Relaxed structures from a DFT study of these cases:
- interstitial I in Ni (Fm-3m); ferromagnetic
- a neutral Ni vacancy in Ni (Fm-3m); ferromagnetic
- I trapped at a vacancy in Ni (Fm-3m); ferromagnetic
- I migration by the interstitial mechanism in Ni (Fm-3m); ferromagnetic, at rest I takes a site of Ni and pushes that atom out

They can include metastable forms, forms that only their symmetry keeps from distorting, and reference structures, such as a clean host or a free molecule. Many lattices were held, and may come from another functional. Learned potentials proposed many of the starting structures, and made any amorphous part.

A supercell (1 I and 108 Ni atoms, net moment 66.9 μB), relaxed in RPBE:
109
Lattice="0 -10.6597 0 -10.6597 0 0 0 0 -10.6597" pbc="T T T"
Ni -6.933 -8.971 -9.103
Ni -0.174 -8.975 -9.103
Ni -3.552 -8.896 -8.876
I -8.882 -7.104 -8.884
Ni -5.294 -7.097 -8.892
Ni -1.811 -7.098 -8.892
Ni -3.552 -5.32 -8.895
Ni -0.077 -5.25 -8.893
Ni -7.029 -5.25 -8.893
Ni -8.883 -3.553 -8.884
Ni -5.298 -3.542 -8.896
Ni -1.806 -3.541 -8.896
Ni -7.095 -1.827 -8.923
Ni -3.552 -1.801 -8.902
Ni -0.009 -1.824 -8.921
Ni -5.276 -0.058 -8.906
Ni -1.829 -0.058 -8.906
Ni -8.881 -10.65 -8.829
Ni -9.911 -8.93 -7.058
Ni -7.845 -8.943 -7.052
Ni -5.34 -8.895 -7.094
Ni -1.763 -8.894 -7.094
Ni -3.553 -7.113 -7.094
Ni -5.252 -5.267 -7.091
Ni -1.853 -5.267 -7.091
Ni -3.552 -3.556 -7.093
Ni -7.082 -3.541 -7.088
Ni -0.023 -3.542 -7.088
Ni -8.883 -1.817 -7.1
Ni -5.248 -1.844 -7.095
Ni -1.854 -1.842 -7.096
Ni -6.969 -0.284 -7.131
Ni -0.135 -0.274 -7.129
Ni -3.552 -0.005 -7.094
Ni -6.932 -6.888 -7.017
Ni -0.174 -6.885 -7.014
Ni -8.883 -5.253 -7.023
Ni -8.882 -10.605 -5.385
Ni -3.552 -8.895 -5.324
Ni -8.882 -7.161 -5.339
Ni -5.276 -7.083 -5.272
Ni -1.83 -7.083 -5.271
Ni -7.093 -5.289 -5.27
Ni -3.552 -5.308 -5.298
Ni -0.013 -5.288 -5.269
Ni -8.883 -3.537 -5.293
Ni -5.318 -3.55 -5.3
Ni -1.787 -3.549 -5.3
Ni -7.1 -1.803 -5.294
Ni -3.552 -1.79 -5.301
Ni -0.006 -1.801 -5.296
Ni -5.314 -0.022 -5.307
Ni -1.793 -0.023 -5.307
Ni -0.135 -8.861 -5.055
Ni -6.971 -8.857 -5.049
Ni -8.883 -1.764 -3.565
Ni -8.883 -8.89 -3.513
Ni -5.25 -8.894 -3.487
Ni -1.854 -8.893 -3.488
Ni -7.096 -7.067 -3.503
Ni -3.553 -7.088 -3.528
Ni -0.009 -7.069 -3.505
Ni -8.883 -5.33 -3.544
Ni -5.32 -5.31 -3.53
Ni -1.785 -5.31 -3.53
Ni -7.106 -3.547 -3.536
Ni -3.552 -3.55 -3.535
Ni 0 -3.546 -3.536
Ni -5.327 -1.789 -3.541
Ni -1.778 -1.788 -3.541
Ni -7.1 -0.035 -3.528
Ni -3.553 -0.028 -3.539
Ni -0.006 -0.034 -3.528
Ni -7.082 -8.901 -1.789
Ni -3.552 -8.896 -1.774
Ni -0.023 -8.901 -1.788
Ni -8.883 -7.105 -1.777
Ni -5.299 -7.093 -1.787
Ni -1.806 -7.093 -1.788
Ni -7.098 -5.31 -1.782
Ni -3.552 -5.313 -1.774
Ni -0.009 -5.311 -1.783
Ni -5.33 -3.551 -1.779
Ni -1.776 -3.551 -1.779
Ni -8.883 -3.534 -1.795
Ni -7.106 -1.793 -1.783
Ni -3.553 -1.795 -1.78
Ni 0 -1.794 -1.783
Ni -8.883 -0.037 -1.794
Ni -5.318 -0.029 -1.78
Ni -1.787 -0.029 -1.78
Ni -8.882 -8.966 -0.078
Ni -5.253 -8.898 -0.062
Ni -1.853 -8.898 -0.062
Ni -7.031 -7.096 -0.079
Ni -0.077 -7.097 -0.077
Ni -8.885 -5.271 -0.06
Ni -3.552 -7.095 -0.009
Ni -5.312 -5.314 -0.015
Ni -1.794 -5.314 -0.015
Ni -3.552 -3.556 -0.017
Ni -7.097 -3.547 -0.02
Ni -0.008 -3.547 -0.019
Ni -8.882 -1.786 0.001
Ni -5.32 -1.799 -0.019
Ni -1.785 -1.799 -0.019
Ni -7.092 -0.059 -0.041
Ni -0.013 -0.06 -0.042
Ni -3.552 -0.032 -0.022

A supercell (1 I and 108 Ni atoms, net moment 66.4 μB), relaxed in RPBE:
109
Lattice="0 -10.6597 0 -10.6597 0 0 0 0 -10.6597" pbc="T T T"
Ni -10.649 -3.607 -10.601
Ni -6.95 -9.008 -8.884
Ni -0.091 -8.997 -8.881
Ni -3.62 -8.944 -8.883
I -8.797 -7.45 -8.886
Ni -1.917 -7.343 -8.883
Ni -5.3 -7.094 -8.883
Ni -0.958 -5.36 -8.883
Ni -9.545 -5.252 -8.885
Ni -7.062 -5.252 -8.883
Ni -3.516 -5.327 -8.883
Ni -5.304 -3.538 -8.883
Ni -1.887 -3.343 -8.884
Ni -8.753 -3.217 -8.883
Ni -7.006 -1.702 -8.883
Ni -3.602 -1.743 -8.883
Ni -0.014 -1.742 -8.883
Ni -8.868 -0.045 -8.883
Ni -5.286 -0.028 -8.883
Ni -1.819 -0.03 -8.883
Ni -10.65 -3.607 -7.167
Ni -5.309 -8.906 -7.068
Ni -1.797 -8.921 -7.064
Ni -3.575 -7.127 -7.078
Ni -0.073 -7.044 -7.08
Ni -5.309 -5.314 -7.101
Ni -7.075 -3.514 -7.077
Ni -3.57 -3.53 -7.082
Ni -5.314 -1.765 -7.078
Ni -1.781 -1.764 -7.076
Ni -8.878 -1.734 -7.05
Ni -7.078 -0.017 -7.067
Ni -3.554 -0.01 -7.082
Ni -0.021 -0.022 -7.077
Ni -8.89 -8.985 -6.984
Ni -7.035 -7.102 -7.029
Ni -1.901 -5.318 -6.877
Ni -8.767 -5.273 -6.796
Ni -7.09 -8.903 -5.3
Ni -3.551 -8.899 -5.31
Ni -0.02 -8.889 -5.311
Ni -8.881 -7.129 -5.28
Ni -5.311 -7.123 -5.3
Ni -1.798 -7.129 -5.287
Ni -7.021 -5.318 -5.258
Ni -3.61 -5.324 -5.274
Ni -0.012 -5.314 -5.285
Ni -8.877 -3.494 -5.275
Ni -5.318 -3.529 -5.311
Ni -1.78 -3.523 -5.303
Ni -7.09 -1.764 -5.308
Ni -3.548 -1.768 -5.315
Ni -0.009 -1.787 -5.33
Ni -8.887 -0.024 -5.285
Ni -5.317 -0.005 -5.308
Ni -1.779 -0.01 -5.313
Ni -8.888 -8.897 -3.554
Ni -5.319 -8.9 -3.554
Ni -1.781 -8.897 -3.554
Ni -7.091 -7.122 -3.554
Ni -3.558 -7.122 -3.554
Ni -0.008 -7.111 -3.554
Ni -8.867 -5.32 -3.553
Ni -5.313 -5.323 -3.554
Ni -1.793 -5.323 -3.553
Ni -7.087 -3.53 -3.553
Ni -3.553 -3.534 -3.553
Ni -0.007 -3.538 -3.553
Ni -8.886 -1.768 -3.554
Ni -5.319 -1.764 -3.554
Ni -1.774 -1.771 -3.553
Ni -7.1 -0.003 -3.554
Ni -3.543 -0.005 -3.553
Ni -0.01 -0.009 -3.554
Ni -7.089 -8.903 -1.809
Ni -3.551 -8.899 -1.796
Ni -0.02 -8.889 -1.797
Ni -8.881 -7.131 -1.829
Ni -5.311 -7.124 -1.808
Ni -1.798 -7.13 -1.82
Ni -7.02 -5.318 -1.849
Ni -3.61 -5.325 -1.833
Ni -0.013 -5.314 -1.823
Ni -8.877 -3.493 -1.833
Ni -5.318 -3.529 -1.796
Ni -1.78 -3.523 -1.803
Ni -7.09 -1.764 -1.799
Ni -3.548 -1.769 -1.792
Ni -0.009 -1.787 -1.777
Ni -8.888 -0.025 -1.823
Ni -5.317 -0.005 -1.799
Ni -1.779 -0.01 -1.794
Ni -8.768 -5.275 -0.315
Ni -1.901 -5.318 -0.228
Ni -8.889 -8.987 -0.125
Ni -7.037 -7.101 -0.078
Ni -8.878 -1.734 -0.056
Ni -5.309 -8.906 -0.038
Ni -1.797 -8.921 -0.042
Ni -3.575 -7.127 -0.028
Ni -0.075 -7.044 -0.026
Ni -5.31 -5.314 -0.006
Ni -7.075 -3.513 -0.029
Ni -3.57 -3.53 -0.025
Ni -5.314 -1.765 -0.029
Ni -1.781 -1.764 -0.031
Ni -7.077 -0.017 -0.039
Ni -3.554 -0.009 -0.025
Ni -0.02 -0.022 -0.03

A supercell (1 I and 108 Ni atoms, net moment 66.5 μB), relaxed in RPBE:
109
Lattice="0 -10.6597 0 -10.6597 0 0 0 0 -10.6597" pbc="T T T"
Ni -3.562 -10.621 -10.62
Ni -3.564 -7.146 -10.619
I -7.346 -8.884 -8.883
Ni -4.939 -8.871 -8.872
Ni -2.845 -8.886 -8.885
Ni -0.068 -8.884 -8.883
Ni -8.985 -7.004 -8.882
Ni -1.675 -6.955 -8.882
Ni -5.344 -6.694 -8.884
Ni -10.653 -5.262 -8.882
Ni -3.491 -5.264 -8.883
Ni -7.18 -5.249 -8.883
Ni -8.907 -3.552 -8.882
Ni -5.331 -3.554 -8.883
Ni -1.761 -3.552 -8.882
Ni -7.175 -1.854 -8.882
Ni -10.653 -1.844 -8.882
Ni -3.494 -1.841 -8.882
Ni -5.342 -0.397 -8.884
Ni -1.675 -0.155 -8.882
Ni -8.985 -0.103 -8.882
Ni -3.564 -10.619 -7.145
Ni -3.566 -7.148 -7.147
Ni -0.004 -7.068 -7.068
Ni -8.899 -5.302 -7.076
Ni -1.774 -5.312 -7.079
Ni -7.12 -3.553 -7.08
Ni -3.536 -3.553 -7.085
Ni -0.006 -3.553 -7.083
Ni -8.898 -1.804 -7.075
Ni -1.774 -1.795 -7.079
Ni -0.004 -0.038 -7.067
Ni -8.985 -8.883 -7.004
Ni -1.675 -8.883 -6.954
Ni -7.089 -7.039 -7.039
Ni -5.319 -5.265 -7.038
Ni -5.319 -1.839 -7.041
Ni -7.091 -0.067 -7.037
Ni -5.344 -8.885 -6.694
Ni -10.653 -8.883 -5.261
Ni -3.491 -8.883 -5.263
Ni -8.898 -7.076 -5.302
Ni -1.774 -7.08 -5.312
Ni -5.319 -7.038 -5.264
Ni -7.116 -5.3 -5.299
Ni -3.537 -5.325 -5.324
Ni -0.007 -5.314 -5.313
Ni -8.894 -3.553 -5.312
Ni -5.319 -3.552 -5.3
Ni -1.776 -3.554 -5.318
Ni -7.116 -1.806 -5.299
Ni -3.537 -1.782 -5.324
Ni -0.007 -1.794 -5.312
Ni -5.319 -0.07 -5.263
Ni -8.899 -0.03 -5.301
Ni -1.774 -0.026 -5.311
Ni -7.179 -8.883 -5.249
Ni -8.906 -8.883 -3.551
Ni -5.331 -8.883 -3.554
Ni -1.761 -8.883 -3.552
Ni -7.12 -7.081 -3.552
Ni -3.536 -7.085 -3.552
Ni -0.005 -7.084 -3.553
Ni -8.894 -5.312 -3.553
Ni -5.319 -5.301 -3.552
Ni -1.776 -5.319 -3.553
Ni -7.111 -3.553 -3.552
Ni -3.541 -3.553 -3.553
Ni -0.009 -3.554 -3.553
Ni -8.894 -1.794 -3.553
Ni -5.32 -1.806 -3.552
Ni -1.776 -1.788 -3.553
Ni -7.121 -0.026 -3.552
Ni -3.536 -0.021 -3.552
Ni -0.006 -0.022 -3.552
Ni -7.175 -8.883 -1.854
Ni -10.653 -8.883 -1.844
Ni -3.494 -8.883 -1.841
Ni -8.898 -7.076 -1.803
Ni -1.774 -7.079 -1.794
Ni -5.319 -7.041 -1.839
Ni -7.116 -5.3 -1.806
Ni -3.537 -5.325 -1.782
Ni -0.007 -5.313 -1.793
Ni -8.894 -3.553 -1.793
Ni -5.319 -3.552 -1.806
Ni -1.776 -3.553 -1.787
Ni -7.116 -1.806 -1.806
Ni -3.537 -1.782 -1.781
Ni -0.007 -1.794 -1.793
Ni -5.319 -0.066 -1.84
Ni -8.899 -0.03 -1.803
Ni -1.774 -0.027 -1.794
Ni -5.342 -8.885 -0.398
Ni -1.675 -8.883 -0.155
Ni -8.985 -8.883 -0.102
Ni -7.09 -7.038 -0.067
Ni -5.319 -5.264 -0.069
Ni -5.319 -1.84 -0.065
Ni -7.091 -0.068 -0.068
Ni -0.004 -7.068 -0.038
Ni -8.899 -5.302 -0.029
Ni -1.774 -5.312 -0.026
Ni -7.12 -3.552 -0.025
Ni -3.536 -3.553 -0.021
Ni -0.006 -3.553 -0.022
Ni -8.899 -1.804 -0.029
Ni -1.774 -1.795 -0.026
Ni -0.004 -0.038 -0.037

A supercell (1 I and 108 Ni atoms, net moment 66.7 μB), relaxed in RPBE:
109
Lattice="0 -10.6597 0 -10.6597 0 0 0 0 -10.6597" pbc="T T T"
Ni -3.494 -7.106 -10.606
Ni -1.803 -10.657 -8.883
Ni -10.494 -9.124 -8.881
Ni -7.041 -8.955 -8.883
Ni -3.82 -9.012 -8.883
Ni -1.808 -8.128 -8.884
I -8.909 -7.105 -8.885
Ni -5.346 -7.106 -8.882
Ni -1.806 -6.085 -8.884
Ni -7.04 -5.255 -8.883
Ni -3.818 -5.2 -8.883
Ni -10.492 -5.086 -8.883
Ni -1.803 -3.555 -8.883
Ni -8.813 -3.464 -8.883
Ni -5.368 -3.46 -8.883
Ni -7.095 -1.776 -8.883
Ni -3.552 -1.777 -8.883
Ni -0.006 -1.777 -8.883
Ni -8.813 -0.088 -8.883
Ni -5.369 -0.093 -8.883
Ni -3.493 -7.107 -7.161
Ni -5.347 -8.893 -7.058
Ni -0.143 -7.107 -7.09
Ni -5.346 -5.319 -7.058
Ni -10.648 -3.496 -7.059
Ni -7.093 -3.532 -7.075
Ni -3.578 -3.527 -7.079
Ni -8.862 -1.776 -7.076
Ni -5.339 -1.776 -7.075
Ni -1.788 -1.776 -7.101
Ni -10.648 -0.057 -7.058
Ni -7.093 -0.021 -7.075
Ni -3.578 -0.025 -7.079
Ni -8.865 -8.96 -7.022
Ni -7.062 -7.106 -7.042
Ni -8.866 -5.251 -7.022
Ni -1.777 -9.019 -6.862
Ni -1.778 -5.192 -6.862
Ni -10.641 -8.895 -5.287
Ni -7.101 -8.887 -5.305
Ni -3.582 -8.89 -5.299
Ni -8.893 -7.106 -5.319
Ni -5.311 -7.106 -5.319
Ni -1.802 -7.106 -5.28
Ni -10.642 -5.317 -5.287
Ni -7.101 -5.325 -5.306
Ni -3.582 -5.322 -5.3
Ni -8.87 -3.532 -5.293
Ni -5.338 -3.548 -5.31
Ni -1.785 -3.483 -5.267
Ni -10.647 -1.777 -5.299
Ni -7.099 -1.776 -5.307
Ni -3.575 -1.776 -5.31
Ni -1.785 -0.07 -5.267
Ni -8.87 -0.021 -5.293
Ni -5.337 -0.004 -5.311
Ni -7.099 -10.655 -3.553
Ni -8.874 -8.881 -3.553
Ni -5.338 -8.881 -3.554
Ni -1.785 -8.899 -3.554
Ni -7.105 -7.106 -3.553
Ni -3.569 -7.106 -3.554
Ni 0.001 -7.106 -3.553
Ni -8.874 -5.331 -3.553
Ni -5.338 -5.331 -3.553
Ni -1.785 -5.313 -3.553
Ni -7.1 -3.556 -3.553
Ni -10.65 -3.545 -3.553
Ni -3.573 -3.546 -3.554
Ni -8.868 -1.776 -3.553
Ni -5.341 -1.776 -3.553
Ni -1.784 -1.776 -3.554
Ni -10.65 -0.007 -3.553
Ni -3.573 -0.007 -3.554
Ni -10.642 -8.895 -1.82
Ni -7.101 -8.886 -1.801
Ni -3.583 -8.89 -1.808
Ni -8.893 -7.106 -1.788
Ni -5.311 -7.106 -1.788
Ni -1.803 -7.107 -1.828
Ni -10.643 -5.317 -1.821
Ni -7.101 -5.325 -1.801
Ni -3.583 -5.322 -1.808
Ni -8.87 -3.531 -1.814
Ni -5.338 -3.548 -1.797
Ni -1.785 -3.483 -1.84
Ni -10.647 -1.776 -1.808
Ni -7.099 -1.776 -1.799
Ni -3.576 -1.776 -1.796
Ni -1.785 -0.07 -1.84
Ni -8.87 -0.021 -1.814
Ni -5.338 -0.004 -1.797
Ni -1.778 -9.02 -0.246
Ni -1.778 -5.193 -0.246
Ni -8.865 -8.961 -0.085
Ni -7.062 -7.106 -0.065
Ni -8.868 -5.252 -0.086
Ni -5.347 -8.892 -0.048
Ni -0.146 -7.107 -0.016
Ni -5.346 -5.319 -0.048
Ni -10.648 -3.497 -0.048
Ni -7.093 -3.531 -0.032
Ni -3.578 -3.527 -0.028
Ni -8.862 -1.776 -0.031
Ni -5.34 -1.776 -0.031
Ni -1.788 -1.776 -0.006
Ni -10.648 -0.056 -0.048
Ni -7.094 -0.02 -0.031
Ni -3.578 -0.026 -0.028

A supercell (1 I and 107 Ni atoms, net moment 66.5 μB), relaxed in RPBE:
108
Lattice="0 -10.6597 0 -10.6597 0 0 0 0 -10.6597" pbc="T T T"
Ni -7.09 -8.872 -8.871
Ni -3.57 -8.872 -8.871
Ni -8.871 -7.091 -8.871
Ni -5.33 -7.102 -8.876
Ni -1.789 -7.091 -8.871
Ni -7.101 -5.331 -8.876
Ni -3.559 -5.331 -8.876
Ni 0 -5.331 -8.877
Ni -8.871 -3.57 -8.871
Ni -5.33 -3.56 -8.876
Ni -1.789 -3.57 -8.871
Ni -7.09 -1.789 -8.871
Ni -3.57 -1.789 -8.871
Ni -5.33 -0.001 -8.877
Ni 0 -8.818 -8.817
Ni 0 -1.844 -8.817
Ni -8.817 -0.001 -8.817
Ni -1.843 -0.001 -8.817
Ni -8.871 -8.872 -7.09
Ni -5.33 -8.877 -7.101
Ni -1.789 -8.872 -7.09
Ni -7.101 -7.102 -7.101
Ni -3.559 -7.101 -7.101
Ni 0 -7.086 -7.085
Ni -8.876 -5.331 -7.101
Ni -5.33 -5.331 -7.103
Ni -1.784 -5.331 -7.101
Ni -7.1 -3.56 -7.101
Ni -3.559 -3.56 -7.101
Ni 0 -3.575 -7.085
Ni -8.871 -1.789 -7.09
Ni -5.33 -1.784 -7.101
Ni -1.788 -1.789 -7.09
Ni -7.085 -0.001 -7.085
Ni -3.575 -0.001 -7.085
Ni 0 -0.001 -7.086
Ni -7.101 -8.877 -5.33
Ni -3.559 -8.877 -5.33
Ni 0 -8.878 -5.33
Ni -8.876 -7.102 -5.33
Ni -5.33 -7.104 -5.33
Ni -1.783 -7.102 -5.33
Ni -7.103 -5.331 -5.33
Ni -3.557 -5.331 -5.33
Ni 0 -5.331 -5.33
Ni -8.876 -3.56 -5.33
Ni -5.33 -3.558 -5.33
Ni -1.784 -3.56 -5.33
Ni -7.101 -1.784 -5.33
Ni -3.559 -1.784 -5.33
Ni 0 -1.784 -5.33
Ni -8.877 -0.001 -5.33
Ni -5.33 -0.001 -5.33
Ni -1.783 -0.001 -5.33
Ni -8.871 -8.872 -3.57
Ni -5.33 -8.877 -3.559
Ni -1.788 -8.872 -3.57
Ni -7.101 -7.101 -3.559
Ni -3.559 -7.101 -3.559
Ni 0 -7.086 -3.575
Ni -8.876 -5.331 -3.559
Ni -5.33 -5.331 -3.557
Ni -1.784 -5.331 -3.559
Ni -7.101 -3.56 -3.559
Ni -3.559 -3.56 -3.559
Ni 0 -3.575 -3.575
Ni -8.871 -1.789 -3.57
Ni -5.33 -1.784 -3.559
Ni -1.788 -1.789 -3.57
Ni -7.085 -0.001 -3.575
Ni -3.575 -0.001 -3.575
Ni 0 -0.001 -3.574
Ni -7.09 -8.872 -1.789
Ni -3.57 -8.872 -1.789
Ni 0 -8.818 -1.843
Ni -8.871 -7.091 -1.789
Ni -5.33 -7.102 -1.784
Ni -1.788 -7.091 -1.789
Ni -7.101 -5.331 -1.784
Ni -3.559 -5.331 -1.784
Ni 0 -5.331 -1.783
Ni -8.871 -3.57 -1.789
Ni -5.33 -3.56 -1.784
Ni -1.789 -3.57 -1.789
Ni -7.09 -1.789 -1.789
Ni -3.57 -1.789 -1.789
Ni 0 -1.844 -1.843
Ni -8.817 -0.001 -1.843
Ni -5.33 -0.001 -1.783
Ni -1.843 -0.001 -1.843
Ni -5.33 -8.877 0
Ni -8.817 -8.818 0
Ni -1.843 -8.818 0
Ni -7.085 -7.086 0
Ni -3.574 -7.086 0
Ni 0 -7.086 0
Ni -8.877 -5.331 0
Ni -5.33 -5.331 0
Ni -1.783 -5.331 0
Ni -7.085 -3.575 0
Ni -3.575 -3.575 0
Ni 0 -3.575 0
Ni -8.816 -1.844 0
Ni -5.33 -1.784 0
Ni -1.843 -1.844 0
Ni -7.085 -0.001 0
Ni -3.574 -0.001 0
I 0.001 -0.001 0
